clean GaN (10$\bar{1}$0), reaction NH3(g) → NH2* + H* (dissociative adsorption; NH2 goes to the B atom and H to the N atom) at two bonded surface atoms (bare B and bare N), 1.32 nm² surface cell / r2SCAN+rVV10 / length of the new N-B bond in the product: 1.49 Å / length of the new H-N bond in the product: 1.02 Å